Simulation summary

Compound; Case; Theory; Remark; in-plane σ_bulk parallel to the 2.82 Å cell edge at the same strain (σ > 0 in tension) [GPa]; in-plane stress perpendicular to the 2.82 Å cell edge in the bulk crystal at the same strain (tensile positive) [GPa]; Magnitude of the in-plane shearing stress parallel to the cell's 2.82 Å side in a bulk crystal under identical strain [GPa]; in-plane surface stress τ in the direction of the 2.82 Å cell vector (positive in tension) [N/m]; Surface stress f_⊥ (perpendicular to the 2.82 Å cell edge, positive for tension) [N/m]; Magnitude of the shear component of the surface stress along the 2.82 Å axis [N/m]
unsupported (110) slab of rutile GeO₂ (space group P42/mnm) containing 4 cation layers; -2% equibiaxial strain, adsorbate-free; r2SCAN+rVV10; not checked against measurements; -15.40; -15.85; 0.00; 4.89; -0.01; 0.00